First-principles data

DFT (r2SCAN) predicts that a (011) slab of Mg1 Rh3 (Imm2, #44) (Rh termination above Rh and Rh) has an E_vac − E_F of 5.27 eV. DFT (r2SCAN) predicts that the (100) surface of beta-Ta (P42/mnm) (ending in Ta over 2 Ta) has a specific surface energy of 2.85 J/m^2. Experimentally, Ta (bcc, Im-3m) has a mean surface energy of 2.9 J/m² (value for 0 K). DFT (r2SCAN) predicts that a (0001) slab of xifengite (Fe5Si3) (Fe3Si3 termination above 2 Fe and, on the other side, 2 Fe termination above Fe3Si3) has a mean specific surface energy of 1.90 J/m^2 and a directionally averaged mean tensile surface stress f of 0.4 N/m. r²SCAN with HSE06 band edges gives a Sr monovacancy in F2 Sr2 Te1 (I4/mmm, #139) (remark: further charges may be stable) a (-/2-) level relative to the valence band maximum of 0.82 eV and a (-/2-) level's depth below the conduction band minimum of 2.30 eV. hybrid DFT (HSE06) predicts that a vanadium-for-Ga substitution in Ga1 La1 O5 Sr2 (Fmmm, #69) has a (2+/+) level relative to the valence band maximum of 1.98 eV, a (2+/+) level's depth below the conduction band minimum of 3.01 eV, a (+/0) level relative to the valence band maximum of 2.92 eV, a donor ionization energy (+/0) of 2.07 eV, an acceptor ionization energy (0/-) of 3.93 eV and a (0/-) level's depth below the conduction band minimum of 1.06 eV. DFT (r2SCAN) predicts that Zr on In's site next to Zr on In's site in bixbyite In2O3 (Ia-3) has a minimum computed energy of the pair at 5.08 Å relative to the pair at its shortest separation (total charge +2) of 0.00 eV and a minimum computed energy of the pair at 5.13 Å relative to the pair at its shortest separation (total charge +2) of 0.00 eV. r²SCAN+rVV10 gives hole self-trapping in As1 In1 S3 (Cmc21, #36) (remark: no self-trapped carrier was found) a trapping energy of 0.00 eV. r²SCAN+rVV10 with HSE06 band edges gives Zn on the Cd site in Cd1 Te2 Zn1 (Cm, #8) (Wyckoff site 2a, (x, y, z) = (0, 0, 0), atomic chemical potentials minimizing the defect formation energy) a formation energy in the 0 charge state with the Fermi level at the valence band maximum of 0.03 eV. hybrid DFT (HSE06) predicts that a (10-14) slab of Li1 N1 O3 (R-3c, #167) (O termination above LiNO, from the bulk band edges) has an E_vac − E_CBM of 3.47 eV. DFT (r2SCAN) gives a (203) slab of O9 Y1 Zr4 (P1, #1) (Zr2O4 termination above YZrO3, from the bulk band edges) an E_vac − E_VBM of 2.61 eV. DFT (r2SCAN) predicts that a (011) slab of Pt2 Sc1 Sn2 V1 (Pmn21, #31) (Sc termination above Pt, from the bulk band edges) has an E_vac − E_VBM of 3.66 eV. r²SCAN with HSE06 band edges gives a C-for-N substitution in Ge1 Mg1 N2 (I-42d, #122) a ZPL energy for hole capture by the -1 charge state of 2.07 eV, a Franck–Condon relaxation energy on hole trapping by the -1 charge state of 0.57 eV, an average phonon energy ⟨ħω⟩ for hole trapping at a defect of charge -1 of 64 meV, a Huang–Rhys factor (lower bound) for hole capture in the -1 charge state of 8.8, a classical energy barrier for hole capture by multiphonon emission at charge -1 of 0.99 eV and a luminescence peak if a centre of charge -1 captures a hole radiatively of 1.50 eV.